compound	symmetry	method	volume [A^3/atom]
In2GeTe	I-42d	DFT-HSE06	32.8